Computed values

Formula; Space group; System; Functional; Li–S nearest-neighbour bond length for charge 0 [Å]; off-centre displacement of the Li atom at charge 0 [Å]; Li–S nearest-neighbour bond length for charge -1 [Å]; off-centre displacement of the Li atom at charge -1 [Å]; Li–S nearest-neighbour bond length for charge -2 [Å]; off-centre displacement of the Li atom at charge -2 [Å]
2H-MoS2; P63/mmc; Li on Mo's site; DD-RSH-CAM; 2.46; 0.02; 2.45; 0.02; 2.44; 0.04